r²SCAN+rVV10 run on WTi3O8 (space group Pmm2), neutral missing oxygen atom (site 4 of 6), 24 atoms/cell finished: total spin magnetic moment of the cell = 0.000 μ_B, highest spin moment of any atom = 0.000 μ_B
mTASK run on In2AlNP2 (space group Imm2) finished: calculated Eg^dir = 0.843 eV
BEEF-vdW run on Mg3VO4 (space group P2/c), neutral interstitial lithium atom, 32 atoms/cell (remark: doubtful) finished: calculated largest Eg near the Fermi energy = 1.181 eV
PET-OMat-S (machine-learned potential) run on Y3Sc3In2N8 (space group Pm), neutral Y interstitial, 32-atom cell, from the pure elements finished: ΔEf = 7.9 eV
r²SCAN run on Mg2NiGa8 (space group Cmmm), Cd substituting for Ga (site 2 of 3), 1 in 24 finished: cell length a = 5.872 angstrom, b lattice parameter = 5.838 angstrom, unit-cell parameter c = 10.87 angstrom, average distance from the impurity site to the 12 nearest atoms = 2.953 angstrom, change in cell volume per atom = 0.929 %
r²SCAN run on MgZrAg (space group P4/nmm), (1 0 1)-oriented surface, film 12.6 angstroms in thickness finished: vacuum work function = 3.4 eV
PBEsol run on ordered Hg0.2Zn0.3Cd0.5S0.4Se0.6 (space group Cm) finished: ΔHf = -0.5 eV atom⁻¹
r²SCAN+SOC run on Zr3S3Se2Te (space group P3m1) (remark: doubtful: it includes the strain energy of another functional's geometry) finished: ΔHf = -1.6 eV atom⁻¹